Task: estimate the RPBE result for a lone Ru adatom on the Pd-alloyed Co(0001) surface, with Pd in 25% of top-layer sites (remark: the added element's arrangement is assumed).
Answer: nearest Co neighbor distance in the transition-state geometry of the most favorable hop 2.23 angstrom, perpendicular height at the transition state for the most favourable hop, referenced to the clean surface's highest atom 1.60 angstrom, Bader charge in the transition state (TS) of the easiest hop 0.04 e and absolute Hirshfeld spin moment of the adatom at the saddle point of the easiest hop 2.38 μB